Simulation summary

Formula, Symmetry, Functional, Result
Cs3PaU2As6, "C2/m, no. 12", r2SCAN+rVV10 shifted to the HSE06 gap, refractive index at 589 nm for light polarized at 4° to a 3.41; refractive index n_b at 589 nm 3.39; index of refraction at 589 nm almost perpendicular to the ab-plane 3.19
Cs2PdHg2H4, "I4/mmm, no. 139", r2SCAN shifted to the HSE06 gap, ordinary refractive index at 589 nm 2.26; real part of the refractive index for E ∥ c at 589 nm 1.15
C18H30F2O2P2, "P-1, no. 2", r2SCAN+rVV10 shifted to the HSE06 gap, refractive index at 589 nm for light polarized at 30° to a 1.65; real part of the refractive index at 589 nm with the electric field 50° off the b axis 1.80; refractive index at 589 nm at 36° to the c axis 1.83
Cu3VO4, "I-42m, no. 121", r2SCAN shifted to the HSE06 gap, ordinary refractive index at 589 nm 3.18; real part of the refractive index for E ∥ c at 589 nm 3.27
Rb3ScBi2, "Ibam, no. 72", r2SCAN+rVV10 shifted to the HSE06 gap, a-axis refractive index at 589 nm 3.44; refractive index n_b at 589 nm 3.41; real part of the refractive index for E ∥ c at 589 nm 3.09
Cs3VOF5, "I4mm, no. 107", r2SCAN+U shifted to the HSE06 gap, ordinary refractive index at 589 nm 1.54; real part of the refractive index for E ∥ c at 589 nm 1.66
PbHF3, P21/m, r2SCAN shifted to the HSE06 gap, refractive index at 589 nm at 25° to the c axis 1.73; refractive index n_b at 589 nm 1.75; refractive index at 589 nm for light polarized at 12° to a 1.79
ordered Cs1.5K0.5AuH3, "P-3m1, no. 164", r2SCAN+rVV10 shifted to the HSE06 gap, ordinary refractive index at 589 nm 2.04; real part of the refractive index for E ∥ c at 589 nm 1.92
Tb2SnS5, "Pbam, no. 55", r2SCAN shifted to the HSE06 gap, a-axis refractive index at 589 nm 3.32; refractive index n_b at 589 nm 3.29; real part of the refractive index for E ∥ c at 589 nm 3.10
CsIn5S8, C2/m, r2SCAN shifted to the HSE06 gap, refractive index at 589 nm for light polarized at 35° to a 2.70; refractive index n_b at 589 nm 2.71; refractive index at 589 nm at 22° to the c axis 2.75
KInS2, R-3m, r2SCAN shifted to the HSE06 gap, ordinary refractive index at 589 nm 2.44; real part of the refractive index for E ∥ c at 589 nm 2.31
Ba11Ta6S26, "P1, no. 1", r2SCAN+rVV10 shifted to the HSE06 gap, refractive index at 589 nm at 30° to the c axis 3.09; real part of the refractive index at 589 nm with the electric field 38° off the b axis 3.13; refractive index at 589 nm for light polarized at 33° to a 3.15